{"compound": "zinc-blende SiGe", "system": "substitutional Ni on the Si site, an ordered alloy, charge -1, spin 1/2, about Cs symmetry, nucleus: Ge with 4 Si at 2.40 Å, 6.1 Å from the atom with the most spin, mean of 2 alike", "method": "r2SCAN on HSE06 geometries", "remark": "not the lowest state that a search found; not HSE06's ground state; the isotropic part lacks core polarization", "isotropic hyperfine coupling A_iso of the ⁷³Ge nucleus [MHz]": -9.21, "⁷³Ge axial hyperfine parameter b (defined by A∥ = a + 2b) [MHz]": -1.36}
{"compound": "HZO", "space_group": "Pc, monoclinic", "system": "substitutional S on the O site, at an O site coordinated by 2 Hf and 2 Zr (mean distance 2.19 Å), magnetic moment 0 μB in charge state +6 and 1 μB in charge state +5", "method": "DD-r2SCAN", "remark": "it has rearranged away from the named sites; one charge is never the lowest (negative U); an unsure charge correction; a lower structure may be missing; the host also self-traps holes; such barriers missed their lab check, and real ones can be far lower", "hole capture barrier Eb (classical, CCD, initial charge state q = +5) [eV]": 0.11, "Eb (Marcus), hole capture, q = +5 [eV]": 0.19}
{"compound": "first transition state in the aqueous oxidation of the Si-C bond of Si(OH)F2-CH3 (a cluster model of a low-k organosilicate) by peracetic acid", "system": "3 further explicit waters, etchant at 1 mol/L, multistep oxidation; at this point: 2 Si-O bonds form and 3 H transfers", "method": "ωB97M-V/SMD//B3LYP-D4", "Wiberg bond order (WBO) of the silicon–carbon bond to the leaving group": 0.76, "partial charge on the central Si from IAO population analysis [e]": 1.81, "charge of the departing C atom in the intrinsic atomic orbital basis [e]": -0.92}
{"compound": "interstitial H in non-crystalline In-Ge oxide of metal ratio In:Ge = 5:1", "system": "realization no. 2 of the 155-atom cell", "method": "HSE06 (relaxed in HSE06)", "remark": "a learned potential made the glass; not checked against measurements; the RPA puts such levels lower in energy; corrected for the glass's own relaxation", "position of the (+1/-1) defect level below the bottom of the conduction band (energetically most favourable site for each charge, hydride centres only at -1) [eV]": -1.48, "thermodynamic (+1/-1) level measured downwards from the conduction band minimum, with the site optimized separately for each charge state [eV]": -0.92}